ScAu4Al (F-43m, #216) by r2SCAN -> electronic density of states near the Fermi level (within about 0.2 eV) 0.235 states/eV per atom
SrCu3Si2 (P6/mmm) by r2SCAN -> electronic density of states near the Fermi level (within about 0.2 eV) 0.357 states/eV per atom, direction-averaged Drude plasma frequency 5.744 eV, free-carrier plasma energy in the ab plane 5.322 eV, unscreened plasma frequency along c 6.506 eV, (ρλ)_avg over directions 11.51 10⁻¹⁶ Ω m², ρ0λ within the basal plane 12.58 10⁻¹⁶ Ω m²
Y3AgZn2 (P-3m1, #164) by HSE06 -> electronic density of states near the Fermi level (within about 0.2 eV) 0.655 states/eV per atom
NiAs-type ScTe, +2% biaxial strain in the (11-20) plane by PBEsol -> electronic density of states near the Fermi level (within about 0.2 eV) 0.853 states/eV per atom, mean carrier speed at the Fermi energy 3.036 10⁵ m/s, ΔE vs. the undeformed cell 7.668 meV atom⁻¹, half-trace of the in-plane stress tensor (compression negative) 2.349 GPa
TaAl2 (Pmmn, #59) by r2SCAN -> electronic density of states near the Fermi level (within about 0.2 eV) 0.481 states/eV per atom, direction-averaged Drude plasma frequency 6.199 eV, (ρλ)_avg over directions 9.493 10⁻¹⁶ Ω m²
LuC8 (P6/mmm) by HSE06 -> electronic density of states near the Fermi level (within about 0.2 eV) 0.156 states/eV per atom
HfSTe (P-3m1, #164) by SOGGA -> electronic density of states near the Fermi level (within about 0.2 eV) 0.297 states/eV per atom
HfZrAsP (P63mc) by vdW-DF3-opt1 -> electronic density of states near the Fermi level (within about 0.2 eV) 0.259 states/eV per atom
W3Ti (P4/mmm) by TM -> electronic density of states near the Fermi level (within about 0.2 eV) 0.911 states/eV per atom, mean carrier speed at the Fermi energy 4.877 10⁵ m/s
Ti2NbV2Fe (C2/m, #12) by M11-L (remark: doubtful: the average over energy may be far from the value at the Fermi level itself, and can even change the other way) -> electronic density of states near the Fermi level (within about 0.2 eV) 0.794 states/eV per atom
TiTaCo2Ge2 (P4mm, #99), on the lattice of TiTaV2Ge2 by PBEsol+SOC -> electronic density of states near the Fermi level (within about 0.2 eV) 1.270 states/eV per atom, largest local magnetic moment (spin contribution) 0.618 μ_B, maximum absolute m_orb over all atomic sites 0.052 μ_B
Zr2AgSi (P4/mmm, #123) by LDA -> electronic density of states near the Fermi level (within about 0.2 eV) 0.705 states/eV per atom, mean carrier speed at the Fermi energy 4.073 10⁵ m/s